Simulation summary

Crystal, System, Functional, Remark, Result
cubic lanthanum oxide, Pᵢ defect, r²SCAN with HSE06 band edges, a lower state may be missing, ZPL position for hole capture by a center of charge -1 2.87 eV; reorganization energy for hole capture by the q = -1 defect 1.46 eV; free-to-bound emission linewidth at 300 K (hole capture in charge state -1) 0.69 eV
ferroelectric orthorhombic hafnium oxide, "Sc_Hf-Si_Hf complex, ground-state configuration in each charge state", HSE06, the supercell may bias an open shell's anisotropy; not checked against measurements, "change in formation energy per unit tensile biaxial strain in the (001) plane for charge state -2 with the Fermi level at the valence band maximum -92 meV/%; ∂E_form/∂ε for [100] uniaxial loading with free lateral relaxation, tensile strain positive, charge -2, Fermi energy at the VBM 14 meV/%"
a-GaZnO (Ga:Zn = 2:1), "O atom (bonded to 3 Ga at 1.81 to 2.05 Å), non-defective cell, melt-quench realization 5", r²SCAN with semicore states, such values missed their lab check; a learned potential made the glass, ¹⁷O C_Q 4.45 MHz
the aqueous cleavage of the B-N bond of B(NH2)2-NHB(NH2)2 (a cluster model of boron nitride) by HF with H3O⁺, "3 further explicit waters, etchant at 1 mol/L, its parts already together, associative path", LC-ωPBE-D3(BJ)/SMD//B3LYP-D4, "this method missed its lab check; probably overstates the barrier, as another protonated group would leave first", "free energy of activation ΔG_act (25 °C, max. rise from reactants or any prior minimum) 82.9 kJ/mol; log10 of the pseudo-first-order Eyring rate constant per bond in s⁻¹ at 25 °C and 1 mol/L preassociated etchant -1.7"